When gaseous Cu(NEtMe) (name: (ethylmethylamido)copper) is calculated with ωB97M-V//ωB97X-D3(BJ), the Cu 4s character of the added electron's orbital in the geometry-optimised anion is 66 %, the N 2p character of the added electron's orbital in the geometry-optimised anion is 8 %, the Cu 3d character of the added electron's orbital in the geometry-optimised anion is 5 %, the added-electron orbital character not attributable to occupied free-atom shells (geometry-optimized anion) is 16 % and the excess-electron orbital RMS radius (optimised anion) is 2.4 Å.